Simulation summary

Ti2Nb3B6 (Cmmm); r2SCAN meta-GGA; V/N: 10.5 A^3/atom
Ir4Y3P4 (Immm); r2SCAN meta-GGA; average volume of yttrium atoms by Bader partitioning: 14.0 Å^3; average volume of iridium atoms by Bader partitioning: 20.4 Å^3; average volume of phosphorus atoms by Bader partitioning: 16.4 Å^3
EuSi7N10 (Pc); r2SCAN meta-GGA; magnetization M: 0.39 μ_B/atom
InSrBa4 (P4/mmm); r2SCAN meta-GGA; zz component of the Sr electric-field-gradient tensor in its principal axis system: -2.15 ×10²¹ V/m²; strontium electric field gradient (EFG) asymmetry parameter: 0.00; abs(CQ) for Sr: 15.9 MHz; highest-frequency Sr NQR line: 2.65 MHz; zz component of the In electric-field-gradient tensor in its principal axis system: -6.23 ×10²¹ V/m²; indium electric field gradient (EFG) asymmetry parameter: 0.00
Nb4MnC2S4 (P2/m); r2SCAN meta-GGA; closest Nb–C contact distance: 2.20 Å; closest Mn–S contact distance: 2.49 Å
PdNiLa2As2 (P-6m2); r2SCAN meta-GGA; reflectance at a wavelength of 450 nm: 37 %; reflectance at a wavelength of 550 nm: 47 %; reflectance at a wavelength of 633 nm: 46 %; reflectance at a wavelength of 650 nm: 45 %
BiAu4Pd3 (Immm); r2SCAN meta-GGA; worst-axis resistivity scaling figure of merit ρ0 × λ: 15.7 ×10⁻¹⁶ Ω m²
Bi2SmO4Br (P4/mmm); r2SCAN meta-GGA (remark: 4f levels left out); ∂Eg/∂p: -40.5 meV/GPa; computed change in band gap per unit volumetric strain: 2.61 eV; computed rate of change of the minimum vertical gap with the natural logarithm of volume: 2.03 eV; bulk modulus −V(∂P/∂V): 64.5 GPa
NiZnLa2O6 (R-3); r2SCAN+U; abs(CQ) for Zn: 1.78 MHz; highest-frequency Zn NQR line: 0.535 MHz; zz component of the Ni electric-field-gradient tensor in its principal axis system: -0.43 ×10²¹ V/m²; nickel electric field gradient (EFG) asymmetry parameter: 0.00; abs(CQ) for Ni: 1.69 MHz; highest-frequency Ni NQR line: 0.843 MHz
Mg3WO6 (P21/c); r2SCAN meta-GGA; average volume of magnesium atoms by Bader partitioning: 4.8 Å^3; average volume of tungsten atoms by Bader partitioning: 8.4 Å^3; average volume of oxygen atoms by Bader partitioning: 13.2 Å^3
ULa3Rb3S8 (R-3m); r2SCAN+rVV10; average partial charge on rubidium by Bader partitioning: 0.81 e; average partial charge on lanthanum by Bader partitioning: 1.93 e; average partial charge on uranium by Bader partitioning: 2.14 e; average partial charge on sulfur by Bader partitioning: -1.30 e
Pt6Rh2Mo (P42/mnm); r2SCAN meta-GGA; magnetization M: 0.00 μ_B/atom
Ti4ScN6 (Cmcm); r2SCAN meta-GGA; worst-axis resistivity scaling figure of merit ρ0 × λ: 89.8 ×10⁻¹⁶ Ω m²
V2TiGaO6 (R3); r2SCAN+U; Ga 4s PDOS per atom integrated over occupied states: 0.5; occupied Ga 4s band centre relative to the VBM: -8.40 eV; Ga 4p PDOS per atom integrated over occupied states: 0.7; occupied Ga 4p band centre relative to the VBM: -6.59 eV; Ti 3d PDOS per atom integrated over occupied states: 2.0; occupied Ti 3d band centre relative to the VBM: -5.36 eV
Pb7SeBr12 (R-3); r2SCAN+rVV10; Pb 6s PDOS per atom integrated over occupied states: 2.0; occupied Pb 6s band centre relative to the VBM: -6.73 eV; Pb 6p PDOS per atom integrated over occupied states: 1.4; Se 4p PDOS per atom integrated over occupied states: 4.7; occupied Se 4p band centre relative to the VBM: -1.54 eV; Br 4p PDOS per atom integrated over occupied states: 5.4
NpCeSr2P4 (P2/m); r2SCAN+rVV10; magnitude of the spin contribution to the neptunium magnetic moment in the presence of SOC: 2.83 μB